| Compound | Space group | Method | Remark | Volume [Å³ per atom] |
|---|---|---|---|---|
| Sc2Ge2Se5 | P-3m1 | PBE+rVV10L | - | 23.7 |
| monoclinic Ba2SrCa3Hg4 | Pm, no. 6 | PBE | doubtful: it relaxed to a cell whose proportions differ from the given one's by over 8% | 33.3 |